Simulation summary

ordered CoGa₀.₂₅Al₀.₇₅ [Pmmm] by r²SCAN => density of states within about 0.4 eV of the Fermi level 0.480 states/eV per atom
Mg₄La₅Ag [P4/mmm], neutral silver self-interstitial (Agᵢ), 40-atom host supercell by GGA-PBEsol => density of states within about 0.4 eV of the Fermi level 0.982 states/eV per atom
MgMnIn₄Se₅S₃ [P1] by SCAN+rVV10 => density of states within about 0.4 eV of the Fermi level 0.084 states/eV per atom, spin polarisation near the Fermi level 90.37 %, largest spin moment on one atom 4.356 μB
PdTe₅ [P2/m] by GGA-PBEsol => density of states within about 0.4 eV of the Fermi level 0.452 states/eV per atom